Calculated properties

Within DFT (PBEsol), SnZn$_{2}$GeO$_{6}$ (Ima2) (remark: doubtful: it includes the strain energy of another functional's geometry) is found to have an E$_{form}$ of -1.45 eV per atom.
marcasite FeTe$_{2}$ was studied in rSCAN (remark: doubtful: it includes the strain energy of another functional's geometry), where its E$_{form}$ equals -0.07 eV per atom. In experiments on FeTe2 (Pnnm), the formation enthalpy is -17.2 kcal/mol (298 K).
Within MACE-MPA-0 (machine-learned potential), PbSn$_{3}$Cs$_{4}$Cl$_{12}$ (Im-3m) is found to have an E$_{form}$ of -1.59 eV per atom.
Within MACE-MPA-0 (machine-learned potential), a 2D form of Bi$_{2}$Te$_{2}$Se (R-3m) (1 layer thick) (remark: doubtful: it includes the strain energy of another functional's geometry) is found to have an E$_{form}$ of -0.32 eV per atom.